DFT results

1. non-polar orthorhombic (Pbcn) HfO2 with Zr on 75% of the cation sites, with the dopants filling adjacent cation planes in turn, normal to the polar phase's c axis, stress-free, Zr24Hf8O64 cell: r2SCAN+rVV10 cell volume normalized per cation site 36.76 Å³
2. Zn-doped polar orthorhombic Hf0.5Zr0.5O2 (Pca2₁) with Zn on 3.12% of cation sites and charge-compensating vacancies on 1.56% of O sites, stress-free, one quasi-random Zr16Hf15ZnO63 cell: r2SCAN+rVV10 cell volume normalized per cation site 33.52 Å³, average polar anion displacement relative to the fluorite structure 0.272 angstrom
3. Ba-doped polar orthorhombic Hf0.5Zr0.5O2 (Pca2₁) with Ba on 3.12% of cation sites and charge-compensating vacancies on 1.56% of O sites, (001) film at -2% biaxial strain, one quasi-random Zr16Hf15BaO63 cell: r2SCAN+rVV10 cell volume normalized per cation site 32.93 Å³, average polar anion displacement relative to the fluorite structure 0.307 angstrom, average biaxial film stress σ_f (compressive negative) -9.3 GPa
4. polar orthorhombic (Pca21) ZrO2 with Al on 6.25% of the cation sites and compensating vacancies on 1.56% of the O sites, (001) film at 0% biaxial strain, one quasi-random Zr30Al2O63 cell: r2SCAN+rVV10 cell volume normalized per cation site 33.60 Å³, average polar anion displacement relative to the fluorite structure 0.223 angstrom, average biaxial film stress σ_f (compressive negative) 0.0 GPa
5. HfO2 doped with 12.5% W (cation-site basis) in the polar orthorhombic Pca2_1 phase, with 6.25% cation vacancies (cation-site basis) as charge compensation, stress-free, one quasi-random Hf26W4O64 cell, uniform polarization reversal with the polar and spacer layers swapping roles: r2SCAN+rVV10 volume per cation site at the transition state 34.64 Å³, computed band gap (at the transition state) 3.2 eV
6. Sr-doped polar orthorhombic ZrO2 (Pca2₁) with Sr on 3.12% of cation sites and charge-compensating vacancies on 1.56% of O sites, (111) film at +1% biaxial strain, one quasi-random Zr31SrO63 cell, uniform polarization reversal with oxygen crossing the cation planes, through Pbcm: r2SCAN+rVV10 volume per cation site at the transition state 33.96 Å³, computed band gap (at the transition state) 3.8 eV
7. rock salt Al0.83Sc0.17N with compensating vacancies on 2.08% of the cation sites and compensating vacancies on 2.08% of the N sites, stress-free, one quasi-random Al39Sc8N47 cell: r2SCAN+rVV10 cell volume normalized per cation site 17.68 Å³
8. Nd-doped wurtzite GaN with Nd on 8.33% of cation sites, stress-free, one quasi-random Ga44Nd4N48 cell: r2SCAN+rVV10 cell volume normalized per cation site 23.83 Å³, lattice parameter ratio c/a 1.615, average internal parameter u 0.3789
9. polar orthorhombic (space group No. 29) Hf0.5Zr0.5O2 co-substituted with Ga (3.12% of cation sites) and Sc (3.12% of cation sites) plus compensating O-site vacancies (1.56% of O sites), stress-free, one quasi-random Hf15Zr15GaScO63 cell, uniform polarization reversal with oxygen crossing the cation planes, through Pbcm: r2SCAN+rVV10 volume per cation site at the transition state 32.62 Å³, computed band gap (at the transition state) 3.8 eV
10. Y-doped polar orthorhombic Hf0.5Zr0.5O2 (Pca2₁) with Y on 6.25% of cation sites and charge-compensating vacancies on 1.56% of O sites, clamped to the polar phase's (001) plane at -1% biaxial strain, in its own lowest orientation, one quasi-random Hf15Zr15Y2O63 cell: r2SCAN+rVV10 cell volume normalized per cation site 33.41 Å³, average biaxial film stress σ_f (compressive negative) -4.7 GPa
11. Gd-doped monoclinic HfO2 (P21/c) with Gd on 6.25% of cation sites and charge-compensating vacancies on 1.56% of O sites, clamped to the polar phase's (001) plane at 0% biaxial strain, in its own lowest orientation, one quasi-random Hf30Gd2O63 cell: r2SCAN+rVV10 cell volume normalized per cation site 34.55 Å³, average biaxial film stress σ_f (compressive negative) -1.2 GPa
12. Ce-doped polar orthorhombic Hf0.5Zr0.5O2 (Pca2₁) with Ce on 18.8% of cation sites, stress-free, one quasi-random Hf13Zr13Ce6O64 cell, uniform polarization reversal through the tetragonal structure: r2SCAN+rVV10 volume per cation site at the transition state 34.84 Å³, computed band gap (at the transition state) 2.4 eV
13. wurtzite AlN with B on 4.17% of the cation sites, (0001) film at +3% biaxial strain, one quasi-random Al46B2N48 cell, uniform polarization reversal through the layered hexagonal structure: r2SCAN+rVV10 volume per cation site at the transition state 18.80 Å³, lattice parameter ratio c/a of the transition-state structure 1.356, computed band gap (at the transition state) 3.9 eV
14. rock salt Al0.83Sc0.17N with Gd on 4.17% of the cation sites, stress-free, one quasi-random Al38Sc8Gd2N48 cell: r2SCAN+rVV10 cell volume normalized per cation site 18.30 Å³
15. polar orthorhombic (Pca21) HfO2 with uncompensated vacancies on 1.56% of the O sites, stress-free, Hf32O63 cell, uniform polarization reversal through the tetragonal structure: r2SCAN+rVV10 volume per cation site at the transition state 33.09 Å³, computed band gap (at the transition state) 2.0 eV
16. planar-constrained hexagonal h-ZnO with 66.7% of the cations replaced by Mg, clamped to the wurtzite phase's (0001) plane at +1% biaxial strain, one quasi-random Mg32Zn16O48 cell: r2SCAN+rVV10 cell volume normalized per cation site 20.83 Å³, lattice parameter ratio c/a 1.351, average biaxial film stress σ_f (compressive negative) -18.4 GPa